First-principles data

chromium sulfide bromide (CrSBr) (space group Pmmn), neutral S vacancy (V_S), pure-element reservoirs, 36-atom supercell by DFT-LDA (remark: doubtful: it includes the strain energy of another functional's geometry) => formation energy 3.44 eV
Ba₃Sr (space group Fm-3m), neutral Sr vacancy (V_Sr), barium-rich, 32 atoms/cell by DFT (PBEsol) => formation energy 1.10 eV
NbSiC₂ (space group P6₃mc), neutral Nb vacancy (V_Nb), pure-element reservoirs, 32-atom supercell by PET-MAD-S 1.6 (machine-learned potential) => formation energy 4.44 eV
WMoSe4 (space group Pmma), neutral Se vacancy (next to 1 Mo and 2 W), 24-atom cell, from the pure elements by MACE-MPA-0 (machine-learned potential) (remark: doubtful: it includes the strain energy of another functional's geometry) => formation energy 2.67 eV
wurtzite magnesium sulfide (space group P6₃mc), neutral O interstitial defect (Oᵢ), 36-atom supercell at +1.6% equibiaxial strain parallel to (0001), S-rich growth conditions by DFT-LDA (remark: doubtful: it includes the strain energy of another functional's geometry) => formation energy -0.88 eV
HfGe₂SiO₈ (space group Cmmm), neutral Ge vacancy (V_Ge), pure-element reservoirs, 24-atom supercell by r2SCAN meta-GGA (remark: doubtful: it includes the strain energy of another functional's geometry) => formation energy 10.63 eV
ZnSnAsSb (space group R3m), neutral As vacancy, 28-atom cell, from the pure elements by r2SCAN meta-GGA => formation energy 1.52 eV
Co (space group Fm-3m), neutral C interstitial, 27-atom cell, from the pure elements by DFT (PBEsol) => formation energy 0.51 eV